DFT results

Within HSE06, interstitial Au in diamond cubic Si (charge 0, spin 1/2, about Td symmetry, nucleus: Si with 4 Si at 2.36 Å, 7.08 Å from the atom with the most spin, mean of 4 alike) (remark: this charge is never the stable one; probably depends on the cell's size; rough, as it's sensitive to the k-mesh; the isotropic part lacks core polarization) is found to have an isotropic ²⁹Si hyperfine coupling a of -4.66 MHz and an axial ²⁹Si hyperfine coupling b (A∥ = a + 2b) of -0.02 MHz.